First-principles data

formula	symmetry	case	method	result
CrIr8	I4/mmm	Zn substituting for Ir (next to 1 Cr and 11 Ir), 1 in 24	DFT-r2SCAN	unit-cell parameter a 8.104 Å; lattice constant c 3.810 Å; ⟨d_NN⟩ (dopant site, 12-fold coordination) 2.733 Å; relative change in volume per atom -0.023 %
hexagonal RhZn2Ga(0001) surface	No. 194	slab thickness = 7.9 Å	DFT-r2SCAN	specific surface energy 1.10 J/m^2